Computed values

Crystal & Symmetry & Case & Theory & Result & experiment \\
\hline
triclinic silica (SiO$_2$) & P1 & - & GW (G0W0@r2SCAN) & computed width of the largest electronic gap close to E$_F$ 9.098 eV; computed occupied-unoccupied gap 9.098 eV & SiO2 (phase not stated): band gap 8.95 eV \\
CrPO4F & C2/c & neutral Cr-on-P antisite, 28-atom cell & HSE & computed width of the largest electronic gap close to E$_F$ 0.875 eV; computed occupied-unoccupied gap 0.000 eV; net spin magnetic moment per cell 9 Bohr magnetons; max. atomic spin moment m$_s$ 2.346 Bohr magnetons & - \\